CAM-B3LYP predicts that C10H12N2 (P21/c) (at 1 GPa) has a theoretical minimum direct band gap of 7.911 eV.
DD-r2SCANH predicts that TiSeO (P31, no. 144) (lattice fixed to that of GeSeO) has a theoretical minimum direct band gap of 2.380 eV.
GW (G0W0@PBE) predicts that wurtzite lithium bromide has a theoretical minimum direct band gap of 7.397 eV. As measured, LiBr (Fm-3m) has a band gap of 7.9 eV.
B1WC gives Ca2NbN3 (C2/c) (-3% biaxial strain in the (010) plane) a theoretical minimum direct band gap of 3.410 eV.